Formula & Space group & Case & Method & Computed VBM–CBM gap [eV] \\
\hline
B$_6$Fe$_4$NiPt & Amm2 & 1/1 superlattice & DFT-PBEsol & 0.0 \\